Crystal & System & Method & Charge-state transition level (+4/+2) referenced to the VBM [eV] & Charge-state transition level (+4/+2) under the CBM [eV] & Charge-state transition level (-1/-2) referenced to the VBM [eV] & Charge-state transition level (-1/-2) under the CBM [eV] \\
\hline
double perovskite calcium orthotellurate & C_O center, site 4e at 0.26 0.73 0.43 & r²SCAN with HSE06 band edges & 2.48 & 2.97 & 4.45 & 1.00 \\